DFT results

- amorphous InGaZnO4 (cooled at 270 K/ps), O atom (bonded to 3 In and 1 Zn; to 2 In and 2 Zn without the defect; 2.83 Å from the defect) at an O vacancy holding one H (charge -1; as H on metal; the missing O was bonded to 2 In and 1 Zn; nearest metals In at 1.9 Å, In at 2.0 Å, In at 2.6 Å, Ga at 3.2 Å and Ga at 3.3 Å): HSE06 on r2SCAN geometries (remark: such values missed their lab check; a learned potential made the glass; metals trap two of the electrons, and in HSE06 such forms are almost never as stable as charge +1; includes a lasting rearrangement of the glass) ¹⁷O C_Q 4.00 MHz
- reaction Mo(PhEt)2(g) + 22 CH3CH2OH(g) → Mo(s) + 22 CH3CHO(g) + 16 CH4(g), PhEt: ethylbenzene: ωB97M(2) with measured sublimation enthalpies (remark: the same calculation in ωB97M-V missed its lab check) enthalpy of reaction at 298 K 1.60 eV
- alpha-quartz silicon(IV) oxide in P3_221, carbon-lithium pair (C_Si–Li_i), charge -1, C1 symmetry, atom: the defect's C, with 2 O as neighbours: r²SCAN largest eigenvalue of the on-site force-constant matrix (all other atoms held fixed) 41.8 eV/Å², on-site IFC (intermediate axis, other atoms fixed) 33.2 eV/Å², smallest eigenvalue of the on-site force-constant matrix with all other atoms held fixed 3.89 eV/Å²
- Ru(0001) with 4.0 Cl per nm² on its terrace, etch step *RuCl2 + *Cl → RuCl3(g) (the Ru is an adatom, and takes Cl from the terrace), 1.01 nm² cell: RPBE//r2SCAN+rVV10 (remark: not checked against measurements; other bonds change too) reaction energy to the adsorbed products, before desorption 0.43 eV
- zinc-blende GeSi, substitutional hafnium impurity at the silicon site (HfSi), ordered model, charge q = 0, n_def = 1×10²⁰ cm⁻³: r2SCAN + T-matrix and Boltzmann transport (remark: this method missed its lab check; the real, disordered material conducts heat much less well) κph at 300 K for a 20 nm phonon-boundary scattering length 6.95 W/(m·K), κph at 300 K for a 100 nm phonon-boundary scattering length 12.5 W/(m·K), κph at 300 K for a 1000 nm phonon-boundary scattering length 18.4 W/(m·K)
- clean (-111) surface of monoclinic HfO2, ordered monolayer of the phosphonic acid C11H25O4P (R-PO(OH)2 → RPO3H* + H*, R = 11-hydroxyundecyl, H* on a surface anion), surface density 2.29 molecules per nm², 1 in each cell: rev-vdW-DF2 (remark: this kind of calculation missed its lab check; such tilts were far too large; protons moved, so the layer isn't quite the equation's product) tail-group tilt (from surface normal) 66 deg
- NH2/NH-terminated amorphous Si3N4 (4.3 NH2/nm², 4.3 NH/nm²), FC6H4NH2 adsorbed, supercell area of 1.16 nm²: r2SCAN+rVV10 (remark: one patch of a glass that a learned potential made; the reference surface relaxed to a lower form; the slab has a lower form) adsorption-induced change in cell dipole moment, positive with the positive end outward -0.38 e Å, zero-point energy (ZPE) contribution to the adsorption energy 0.04 eV, entropy change upon adsorption within the harmonic approximation, T = 250 °C, p = 1 bar -181 J/(mol K)
- Al3Sc in Pm-3m, Si on Sc's site, rich limits set by the pure elements or spontaneous vacancies, ignoring other compounds: r²SCAN (remark: not checked against measurements) heat of solution of bulk silicon at the Al-rich limit 1.62 eV, heat of solution of bulk silicon at the Sc-rich limit 3.58 eV
- gaseous As(OEt)2, name: diethoxoarsenic: binary-encounter-Bethe (BEB) theory on Hartree-Fock orbitals with an ωB97M-V threshold (remark: not checked against measurements) peak total electron-impact ionisation cross-section 16.8 Å², electron impact energy at maximum σ_ion 79 eV
- a Si dangling bond (backed by two Ge and one O) near the interface of HfO2/SiO2 on Si0.75Ge0.25(001) strained to Si, 0.4 Å into the Si0.75Ge0.25 from interface 4, the lower (001) face of Si0.75Ge0.25 against SiO2, total charge 0, reaction: Si• + H2O → Si-OH + H: r²SCAN (remark: one path at one site in one model; the released atom ends up bonded, not free; not checked against measurements) forward reaction barrier 1.77 eV
- otherwise H-terminated Si(001)-(2×1), reaction Si3H8(g) → Si2H5* + SiH3* (dissociative adsorption) at neighbouring atoms of two dimers in one row (bare Si and bare Si), surface supercell of 2.36 nm²: transition-state theory on HSE06-D3(BJ)//r2SCAN+rVV10 (remark: r2SCAN+rVV10 missed its lab check on barriers) log10(k/s⁻¹) from the adsorbed state at 800 °C 10.6, log10(k/s⁻¹) from the adsorbed state at 1000 °C 10.8
- CuAu-type InGaAs2, silicon-vacancy pair (SiIn–VGa), ordered alloy, ground-state structure in each charge state: r²SCAN (remark: not checked against measurements) relaxation volume in charge state -1 with the Fermi level at the valence band maximum -29.2 Å^3, relaxation volume at charge -1, Fermi level at the bottom of the conduction band -44.6 Å^3, sensitivity of the defect formation energy to biaxial tensile strain in the (001) plane, charge state -1, electron chemical potential at the VBM 110 meV/%, minimum strain derivative of the defect formation energy over orientations, uniaxial tension along [100] of the tetragonal cell, charge state -1, Fermi level at the VBM 43 meV/%, strain coefficient of the formation energy (tension positive) for uniaxial loading along [100] of the tetragonal cell with free lateral relaxation, most positive over orientations, charge -1, Fermi level at EV 66 meV/%
- amorphous multicomponent oxide with In, Ga and Zn cations in a mole ratio of 2:1:1, O atom (neighbours In at 2.05 Å (which has 5 O), In at 2.15 Å (5 O), Zn at 2.20 Å (4 O), In at 2.23 Å (6 O); 2.61 Å from the defect) at interstitial H (charge -1; as H on metal; nearest metals Zn at 1.7 Å, In at 1.9 Å, In at 2.6 Å, Zn at 2.7 Å and In at 3.0 Å): r²SCAN (remark: not checked against measurements; a learned potential made the glass; usually not the lowest form at this charge; without the cell's charged background, about 0.2 eV higher per unit of positive charge; with the core hole its sign may differ) ΔEB(O 1s, initial state) with respect to the pristine-film O average -0.45 eV, O 1s binding energy shift in the initial-state approximation, relative to the same atom without the defect -0.53 eV
- the 180° domain wall on (100) in polar orthorhombic (Pca21) ZrO2, with the tetragonal pattern reversed and the polar layers in register, strained across the polar axis by +1.5% along a and 0% along b: GGA-PBEsol (remark: not checked against measurements) wall energy 257.2 mJ/m², barrier for the whole wall to move one step with oxygen crossing the cation plane 24.8 mJ/m², polarization step across the DW, with oxygen crossing the cation plane 134.8 μC/cm²
- Cl substituting for Si at the coincidence interface of C54 TiSi2(001) with two sheets of graphene, one solute atom per 0.59 nm², matched at 1:4 surface cells, rotated by 0.1°, graphene strained by -2.8% and -3.4%, with a the shortest axis and c the longest: rev-vdW-DF2 (remark: not checked against measurements; an idealized interface, with no sites tried inside the graphene) minimum segregation energy over all sites, relative to a substitutional site in bulk TiSi2 (negative if bound) -2.34 eV
- SiClCH3/TaSi2(10-12) (Si-terminated): RPBE//rev-vdW-DF2 (remark: the same calculation in rev-vdW-DF2 missed its lab check) E_f (vs. CH4(g), SiH4(g), HCl(g), H2(g)) -0.46 eV
- formation of the OH⁺ fragment ion via e⁻ + Ti(OH) → Ti + OH⁺ + 2e⁻ in the gas phase: ωB97M-V//ωB97X-D3(BJ) (remark: not checked against measurements; a ground state's spin is unsure) thermochemical onset at 0 K 17.35 eV
- non-crystalline In-Ga oxide of metal composition In:Ga = 1:1, Ga atom (neighbours O at 1.84, 1.84 and 1.89 Å; H at 1.66 Å; nearest metal Ga at 3.12 Å; 1.66 Å from the defect) at an O vacancy holding one H (charge -1; as H on metal; the missing O was bonded to 1 In and 2 Ga; nearest metals Ga at 1.9 Å, Ga at 2.1 Å, In at 2.2 Å, In at 3.5 Å and Ga at 3.7 Å): HSE06 on r2SCAN geometries (remark: such values missed their lab check; a learned potential made the glass; metals trap two of the electrons, and in HSE06 such forms are almost never as stable as charge +1) ⁷¹Ga quadrupolar coupling constant C_Q -14.5 MHz, quadrupole asymmetry parameter η 0.49
- the Σ55 (9-52)[11-2] symmetric tilt grain boundary in fcc Cu: GGA-PBEsol (remark: not checked against measurements; may depend on the cell's size) W_sep 3.11 J/m2
- freestanding ZrO2 membrane with (101) faces and 6 cation layers, derived from the tetragonal P42/nmc polymorph, indexed on a 3.6 × 3.6 × 5.2 Å cell, bare, doped with 1 La for Zr and 1 interstitial H per 45 Å² cell, dopants in the outermost cation layer: r2SCAN+rVV10 (remark: this method missed its lab check) segregation energy relative to the film center (negative if favorable) -2.557 eV per La
- ZnO (P63mc) at a doping level of 2.6×10²¹ cm⁻³ (6.25% substitution of Zn by Sc), periodic dopants in charge state q = 0, undoped lattice parameters from r2SCAN, w/o SOC: LAK on r2SCAN geometries (remark: the same calculation in HSE06 missed its lab check) theoretical ΔEg (undoped host, same electron density, jellium background) -0.026 eV, shift of the absorption edge to higher energy in the dopant-free host with the same number of extra electrons in jellium 1.948 eV, Drude effective mass of the pure host with as many conduction electrons on a homogeneous positive background 0.579 mₑ, unscreened plasma frequency of the undoped host with the same number of electrons in a jellium background 2.51 eV
- amorphous HfO2 on amorphous In3GaZn2O8, Hf atom (bonded to 5 O at 1.93 to 2.11 Å; 4.5 Å from the defect's centre; 1.5 Å into the amorphous HfO2 from the interface) at an O vacancy with added H (charge +1; 0.4 Å into the amorphous HfO2 from the interface) in a stack: PBEsol ΔSCF on HSE06 geometries (remark: atoms' shifts narrowly missed their lab check; one small model of the interface; atoms move off their sites; the passivant doesn't stay bonded at the defect; the frozen core made Hf's shifts 21% too large in test molecules) Hf 4f BE shift (reference: mean peak position inside the amorphous HfO2, defect absent) -0.02 eV, Hf 4f core-level shift in the initial-state approximation, relative to the average for atoms inside the amorphous HfO2 in the absence of the defect 0.06 eV, final-state term in ΔEB(Hf 4f), taking the interior mean of the defect-free amorphous HfO2 as zero -0.08 eV